{"formula": "the reaction Ti(CH3)Cl3* → TiCl3* + CH3* on Al-terminated γ-TiAl(110) precovered with 8.8 Cl per nm²", "case": "1.37 nm² cell", "xc": "optB88-vdW//rev-vdW-DF2", "remark": "the same calculation in rev-vdW-DF2 missed its lab check on clean surfaces' barriers; the surface itself rearranges; the layer rearranges into a lower form than its reference; an adsorbed state may be short-lived; the layer has a lower arrangement that the search missed; counts from the reactant's rearranged layer; the top may be too high, as its layer is in a higher form than the reactant's; the search may have missed a lower arrangement of the layer; may include a further rebuilding of the surface; the layer is metastable; no saddle, and the path may rise further", "forward barrier on the proposed reaction coordinate, measured from the adsorbed reactant [eV]": 1.92}
{"formula": "reaction AlH3(N(CH3)3)* → AlH3* + N(CH3)3* on Mo(110) precovered with 3.6 N(CH3)2 per nm²", "case": "1.12 nm² surface supercell", "xc": "optB88-vdW//rev-vdW-DF2", "remark": "the same calculation in rev-vdW-DF2 missed its lab check on clean surfaces' barriers; the layer rearranges into a higher form than its reference, and a lower one may exist; it may split as it lands; no saddle, and the path may rise further", "forward barrier on the proposed reaction coordinate, measured from the adsorbed reactant [eV]": 1.74}
{"formula": "CHC(O)CHC(CH)O(a) → CHC(O)CC(CH)O(a) + H(a) on the Ir(100) facet", "xc": "optB88-vdW//rev-vdW-DF2", "remark": "the same calculation in rev-vdW-DF2 missed its lab check; the barrier may be far too high, as the top wasn't joined to the reactant; no saddle, as the path falls straight to the products", "forward barrier on the proposed reaction coordinate, measured from the adsorbed reactant [eV]": 0.55}
{"formula": "decomposition of surface-bound RhF6 to surface-bound RhF5 and F on Rh(111) with 9.9 coadsorbed O atoms per nm²", "case": "1.01 nm² surface supercell", "xc": "rev-vdW-DF2", "remark": "this method missed its lab check on clean surfaces' barriers; the layer rearranges into a higher form than its reference, and a lower one may exist; the barrier may be too high, as the path starts above the reactants' lowest state; the search may have missed a lower arrangement of the layer; no saddle was found on the path", "forward barrier on the proposed reaction coordinate, measured from the adsorbed reactant [eV]": 1.36}
{"formula": "reaction Al(C2H5)2(dmap)* → Al(C2H5)2* + dmap* on Al-terminated θ-CuAl2(001)", "case": "dmap: 1-dimethylamino-2-propoxide", "xc": "RPBE//rev-vdW-DF2", "remark": "no saddle, and the path may rise further", "forward barrier on the proposed reaction coordinate, measured from the adsorbed reactant [eV]": 0.46, "apparent barrier along the proposed path, referenced to the gas-phase reactant [eV]": 0.32}
{"formula": "bond scission in MoO(HCl)(NH)* to give MoO(NH)* and HCl* on a β-Mo2N(001) slab terminated by Mo and N atoms", "xc": "optB88-vdW//rev-vdW-DF2", "remark": "the same calculation in rev-vdW-DF2 missed its lab check; the program warned about an electronic state; no saddle was found on the path", "forward barrier on the proposed reaction coordinate, measured from the adsorbed reactant [eV]": 0.34}
{"formula": "the reaction W(CH3C(CH2)(CH3)N)((CH3)3CN)(N(CH3)2)2* → W((CH3)3CN)(N(CH3)2)2* + CH3C(CH2)(CH3)N* on W(110)", "xc": "rev-vdW-DF2", "remark": "this method missed its lab check; the barrier may be far too high, as the top wasn't joined to the reactant; no saddle, as the path falls straight to the products", "forward barrier on the proposed reaction coordinate, measured from the adsorbed reactant [eV]": 0.70}
{"formula": "decomposition of surface-bound O3 to surface-bound O2 and O on Ru(0001) with 5.9 coadsorbed Cl atoms per nm²", "case": "1.02 nm² surface supercell", "xc": "r2SCAN+rVV10//rev-vdW-DF2", "remark": "the same calculation in rev-vdW-DF2 missed its lab check on clean surfaces' barriers; an adsorbed state may be short-lived; it may split as it lands; no saddle, as the path falls straight to the products; the top lies below the separated reactants or products", "forward barrier on the proposed reaction coordinate, measured from the adsorbed reactant [eV]": -0.07}